{"formula": "Be4SO3", "sg": "Cm", "xc": "PET-OMAD-S (machine-learned potential)", "bulk modulus [GPa]": 162}